With hybrid DFT (HSE06), we obtain for CuInC4N4 (P-43m) a V/N of 23 Å3/atom.

Calculations on Au7AgCuSn3 (Imm2) (-2.4% uniaxial strain along [010]) with DFT-PBEsol yield a V/N of 18 Å3/atom.